With HSE06 on r²SCAN geometries, we obtain for a Ga atom (bonded to 4 O; to 5 O without the defect; 2.44 Å from the defect) at an O vacancy holding one H (charge +1; as H on metal; the missing O was bonded to 3 Ga and 1 Zn; nearest metals Ga at 2.1 Å, Zn at 2.2 Å, Ga at 2.4 Å, Ga at 2.5 Å and Ga at 3.1 Å) in low-density non-crystalline InGaZnO4 (mass density 5.53 g/cm³) (remark: such values missed their lab check; a learned potential made the glass; the structure isn't a minimum in HSE06) a nuclear quadrupole coupling constant C_Q of ⁷¹Ga of -16.7 MHz.
With LAK on r²SCAN geometries, we obtain for a Ga atom (bonded to 4 O; 2.54 Å from the defect) at interstitial H (charge -1; as a hydroxyl; nearest metals Ga at 2.5 Å, Ga at 2.6 Å, Ga at 2.6 Å, In at 2.9 Å and In at 2.9 Å) in amorphous multicomponent oxide with In, Ga and Zn cations in a mole ratio of 2:3:1 (remark: such values missed their lab check; a learned potential made the glass; it may ionize in a larger cell; metals trap two of the electrons, and in HSE06 such forms are almost never as stable as charge +1) a nuclear quadrupole coupling constant C_Q of ⁷¹Ga of -29.8 MHz.
Calculations on a Ga atom (bonded to 4 O; 3.58 Å from the defect) at an O vacancy holding one H (charge +1; as H on metal; the missing O was bonded to 4 Ga; nearest metals Ga at 1.8 Å, Ga at 2.1 Å, Ga at 2.2 Å, Ga at 2.3 Å and Ga at 3.4 Å) in amorphous Ga2O3 with LAK on r²SCAN geometries (remark: such values missed their lab check; a learned potential made the glass) yield a nuclear quadrupole coupling constant C_Q of ⁷¹Ga of -19.5 MHz.
Calculations on a Ga atom (bonded to 4 O at 1.82 to 1.84 Å) in amorphous In-Ga-O with In:Ga = 1:1 (pristine structure from quench run 4) with LAK on r²SCAN geometries (remark: such values missed their lab check; a learned potential made the glass; the sign means little, as η is near 1) yield a nuclear quadrupole coupling constant C_Q of ⁷¹Ga of 5.2 MHz.
Calculations on a Ga atom (bonded to 5 O; 2.44 Å from the defect) at an O vacancy (charge +2; the missing O was bonded to 3 Ga; nearest metals Ga at 1.9 Å, Ga at 1.9 Å, Ga at 2.4 Å, Zn at 2.7 Å and Zn at 3.1 Å) in amorphous multicomponent oxide with In, Ga and Zn cations in a mole ratio of 1:3:2 with LAK on r²SCAN geometries (remark: such values missed their lab check; a learned potential made the glass) yield a nuclear quadrupole coupling constant C_Q of ⁷¹Ga of 20.5 MHz.
With r²SCAN, we obtain for a Ga atom (bonded to 4 O at 1.80 to 1.93 Å) in amorphous Ga-Zn-O with Ga:Zn = 2:1 (pristine structure from quench run 1) (remark: such values missed their lab check; a learned potential made the glass) a nuclear quadrupole coupling constant C_Q of ⁷¹Ga of 17.2 MHz and a quadrupole asymmetry parameter η of 0.45.
With r²SCAN, we obtain for a Ga atom (neighbours O at 1.83, 1.85, 1.94 and 2.15 Å; H at 1.67 Å; nearest metal Ga at 2.90 Å; 1.64 Å from the defect) at an O vacancy holding two H (charge 0; as two H on metals; the missing O was bonded to 4 Ga; nearest metals Ga at 1.6 Å, Ga at 2.1 Å, Ga at 2.3 Å, Ga at 2.3 Å and Ga at 3.2 Å) in amorphous In-Ga-O with In:Ga = 1:2 (remark: such values missed their lab check; a learned potential made the glass) a nuclear quadrupole coupling constant C_Q of ⁷¹Ga of -23.6 MHz and a quadrupole asymmetry parameter η of 0.35.
With HSE06 on r²SCAN geometries, we obtain for a Ga atom (bonded to 4 O at 1.79 to 1.89 Å) in amorphous multicomponent oxide with In, Ga and Zn cations in a mole ratio of 4:2:3 (pristine structure from quench run 1) (remark: such values missed their lab check; a learned potential made the glass) a nuclear quadrupole coupling constant C_Q of ⁷¹Ga of 16.4 MHz.
With HSE06 on r²SCAN geometries, we obtain for a Ga atom (bonded to 4 O; 3.19 Å from the defect) at interstitial H (charge -1; as H on metal; nearest metals Zn at 1.6 Å, Ga at 1.8 Å, In at 3.1 Å, Ga at 3.2 Å and Ga at 3.2 Å) in amorphous In-Ga-Zn oxide (In:Ga:Zn = 1:2:1) (remark: such values missed their lab check; a learned potential made the glass; usually not the lowest form at this charge) a nuclear quadrupole coupling constant C_Q of ⁷¹Ga of -9.9 MHz.
Calculations on a Ga atom (bonded to 4 O; 3.15 Å from the defect) at interstitial H (charge +1; as a hydroxyl; nearest metals Ga at 2.4 Å, Ga at 2.4 Å, Ga at 2.9 Å, Ga at 3.1 Å and Ga at 3.7 Å) in amorphous Ga-Zn-O with Ga:Zn = 1:1 with HSE06 on r²SCAN geometries (remark: such values missed their lab check; a learned potential made the glass) yield a nuclear quadrupole coupling constant C_Q of ⁷¹Ga of -14.1 MHz.
With LAK on r²SCAN geometries, we obtain for a Ga atom (bonded to 4 O; 3.74 Å from the defect) at interstitial H (charge -1; as H on metal; nearest metals Ga at 1.6 Å, Ga at 2.5 Å, Ga at 2.8 Å, Ga at 3.0 Å and Ga at 3.3 Å) in amorphous Ga-Zn-O with Ga:Zn = 5:1 (remark: such values missed their lab check; a learned potential made the glass; usually not the lowest form at this charge) a nuclear quadrupole coupling constant C_Q of ⁷¹Ga of -18.0 MHz.